Simulation summary

Fe4Ge [I4/m, No. 87], FM configuration by PBEsol -> atomic volume 11.3 Å³/atom